Compound; Symmetry; Theory; Main component Vzz of the arsenic EFG tensor [10²¹ V/m²]; Field-gradient asymmetry (Vxx − Vyy)/Vzz at the As nucleus; As-75 NQR line position [MHz]; CQ(⁷⁵As) [MHz]
PdAsS; P213; r2SCAN+rVV10; 14.52; 0.00; 54.6; 109.2
As2O3Te2Cl8; I41/amd; r2SCAN+rVV10; -29.10; 0.00; 109.4; 218.8
K2NaAlAs2; Ibam; r2SCAN+rVV10; -8.16; 0.04; 30.7; 61.39
As2O2S; Pmn21; r2SCAN+rVV10; -23.85; 0.38; 91.79; 179.38